Computed values

- cubic LaSn3(110) grown on trigonal ZrS2(0001): r2SCAN+rVV10 (remark: this method failed a lab check: work of separation) ideal work of separation 0.90 J/m²